With r²SCAN, we obtain for a Ga atom (bonded to 4 O; 3.70 Å from the defect) at interstitial H (charge -1; as H on metal; nearest metals Ga at 1.5 Å, Ga at 2.5 Å, Ga at 2.6 Å, Zn at 3.2 Å and Ga at 3.4 Å) in reduced-density amorphous InGaZnO4 (ρ = 5.53 g cm⁻³) (remark: not checked against measurements; a learned potential made the glass; usually not the lowest form at this charge; includes a lasting rearrangement of the glass; without the cell's charged background, about 0.2 eV higher per unit of positive charge; with the core hole its sign may differ) an initial-state Ga 1s binding-energy shift (relative to its element's mean in the defect-free film) of -0.36 eV and an initial-state Ga 1s binding-energy shift (relative to the same atom without the defect) of -0.58 eV.